First-principles data

## AlGa₅Se₃S₃, 2D slab
PET-OMAD-S (machine-learned potential) results
ΔEf: -0.57 eV/atom

## (010)-oriented ordered Ga₀.₈Al₀.₂As surface (space group Cm), slab thickness = 4.1 Å
PBE0@PBE results
CBM depth below vacuum: 3.10 eV